Calculated properties

When [Pd(NH$_3$)$_4$]²⁺(aq) (square planar, singlet) is calculated with ωB97M-V/SMD//B3LYP-D4 with no outer waters, the HOMO energy is -10.158 eV, the LUMO energy (may be a diffuse state) is 0.424 eV, the continuum solvation energy is -858.9 kJ/mol and the dipole moment (about the center of mass) is 0.24 D.
When [Hf(C$_6$H$_5$O$_7$)(OH)(H$_2$O)$_3$] in water (distorted capped trigonal prismatic, singlet, ligand bound by 1 alcohol O and 2 carboxyl O, protonated at carboxyl O; ligand, in any protonation state: citrate) is calculated with ωB97M-V/SMD//B3LYP-D4 with no outer waters, the HOMO energy is -9.803 eV, the LUMO energy (may be a diffuse state) is 0.550 eV, the continuum solvation energy is -339.3 kJ/mol and the dipole moment is 22.39 D.